Computed values

Within r2SCAN+D3(BJ), the (100) facet of Hg2Te3Zn (space group I-4m2, No. 119) (4.5-Å-thick slab) is found to have a surface energy of 0.26 J/m².
Substitutional Pb on the Sn site (Pb_Sn) (site 2 of 2) in ordered Sn0.5Ge0.5O2 (space group Pmmm, No. 47) (1 out of 6) was studied in PBEsol+D3(BJ) (remark: doubtful: it includes the strain energy of another functional's geometry), where its substitution energy equals 3.32 eV.
Within SevenNet-l3i5 (machine-learned potential), the (100) surface of AcZnPO (space group P4/nmm) (6.1 Å film) is found to have a surface energy of 0.86 J/m².
Within PBEsol+DMFT, the (10-10) facet of Cu2Ni7 (space group P-62m, No. 189) (11.7-Å-thick slab) is found to have a largest lasting moment of a d shell in the paramagnet of 0.534 μB, a largest instantaneous moment of a d shell of 1.035 μB and a mass enhancement of the quasiparticles of 2.642.
Within r2SCAN+rVV10, B6Co4O13 (space group I-43m, No. 217) (remark: not the ground state) is found to have a largest spin moment on one atom of 2.556 μB.
Within optB88-vdW, a sheet of W2SeTe3 (space group Cm) (4 layers) (remark: doubtful) is found to have an ionization energy of 4.16 eV.
Within DFT (r2SCAN), Al7Au2Sr3 (space group C2/m, No. 12) is found to have a density of states within about 0.4 eV of the Fermi level of 0.394 states/eV per atom.
Within DFT (PBEsol), the (010) facet of AlCuSeTe (space group Cc, No. 9) (12.2-Å-thick slab) is found to have a theoretical band gap of 0.82 eV.